Simulation summary

| Crystal | Space group | System | Method | Remark | Result |
|---|---|---|---|---|---|
| TiSi2 | Cmcm | free-standing 1.51 nm diameter [001] nanowire, 45 atoms per repeat, as Ti15Si30, 300 K, current along the wire | DFT-r2SCAN | not checked against measurements; magnetic here, unlike the bulk, perhaps spuriously | ballistic conductance 5.20 G₀; ballistic conductance per cross-sectional area 0.225 ×10¹⁵ S/m²; ratio to the bulk's ballistic conductance per area 0.601; ratio to the bulk's conductivity (at the same constant relaxation time) 0.329; share of the ballistic conductance in the majority spin channel 50 % |
| Os2Al3 | I4/mmm, #139 | freestanding 1.34-nm-diameter nanowire oriented along the [100] direction, 32 atoms per unit cell, composition Al19Os13, T = 300 K, transport along the wire axis | RPBE on rescaled r2SCAN geometries | not checked against measurements; functionals differ widely on its moments; its moments gain little, and may vanish with more k-points | ballistic conductance (Fermi level shifted by -0.2 eV) 12.2 G₀; ballistic conductance (Fermi level shifted by -0.1 eV) 12.0 G₀; ballistic conductance (Fermi level shifted by +0.1 eV) 11.8 G₀; ballistic conductance (Fermi level shifted by +0.2 eV) 12.8 G₀ |
| PdSi | Pnma | free-standing 0.47 nm diameter [010] nanowire, 4 atoms per repeat, as Pd2Si2, 300 K, current along the wire | PBEsol + non-self-consistent spin-orbit coupling on rescaled r2SCAN geometries | not checked against measurements | ballistic conductance (Fermi level shifted by -0.2 eV) 1.98 G₀; ballistic conductance (Fermi level shifted by -0.1 eV) 1.49 G₀; ballistic conductance (Fermi level shifted by +0.1 eV) 1.49 G₀; ballistic conductance (Fermi level shifted by +0.2 eV) 2.92 G₀ |
| Re | P63/mmc | free-standing 1 nm diameter [0001] nanowire, 24 atoms per repeat, 300 K, current along the wire | PBEsol on rescaled r2SCAN geometries | not checked against measurements | ballistic conductance (Fermi level shifted by -0.2 eV) 12.2 G₀; ballistic conductance (Fermi level shifted by -0.1 eV) 12.4 G₀; ballistic conductance (Fermi level shifted by +0.1 eV) 12.6 G₀; ballistic conductance (Fermi level shifted by +0.2 eV) 10.1 G₀ |
| Mo3Al | Pm-3n | free-standing 0.56 nm diameter [100] nanowire, 8 atoms per repeat, as Al2Mo6, 300 K, current along the wire | PBEsol on rescaled r2SCAN geometries | not checked against measurements | ballistic conductance (Fermi level shifted by -0.2 eV) 4.95 G₀; ballistic conductance (Fermi level shifted by -0.1 eV) 5.54 G₀; ballistic conductance (Fermi level shifted by +0.1 eV) 4.25 G₀; ballistic conductance (Fermi level shifted by +0.2 eV) 5.54 G₀ |
| RhSi | Pnma, #62 | freestanding 0.79-nm-diameter nanowire oriented along the [100] direction, 20 atoms per unit cell, composition Rh10Si10, T = 300 K, transport along the wire axis | RPBE on rescaled r2SCAN geometries | not checked against measurements; partly reconstructed from the ideal cut; gapped, so only thermal carriers conduct and the value is very unsure | ballistic conductance 0.185 G₀; ballistic conductance per cross-sectional area 0.0284 ×10¹⁵ S/m²; ratio to the bulk's ballistic conductance per area 0.246; ratio to the bulk's conductivity (at the same constant relaxation time) 0.169 |
| W2N | I4_1/amd, #141 | freestanding 0.8-nm-diameter nanowire oriented along the [100] direction, 18 atoms per unit cell, composition W12N6, T = 300 K, transport along the wire axis | PBEsol on rescaled r2SCAN geometries | not checked against measurements; partly reconstructed from the ideal cut | ballistic conductance 5.35 G₀; ballistic conductance per cross-sectional area 0.826 ×10¹⁵ S/m²; ratio to the bulk's ballistic conductance per area 0.901; ratio to the bulk's conductivity (at the same constant relaxation time) 0.565 |
| TaAs | I4_1md, #109 | freestanding 1.86-nm-diameter nanowire oriented along the [100] direction, 54 atoms per unit cell, composition Ta27As27, T = 300 K, transport along the wire axis | DFT-r2SCAN | not checked against measurements; partly reconstructed from the ideal cut; magnetic here, unlike the bulk, perhaps spuriously | ballistic conductance (Fermi level shifted by -0.2 eV) 7.50 G₀; ballistic conductance (Fermi level shifted by -0.1 eV) 6.56 G₀; ballistic conductance (Fermi level shifted by +0.1 eV) 5.61 G₀; ballistic conductance (Fermi level shifted by +0.2 eV) 7.44 G₀ |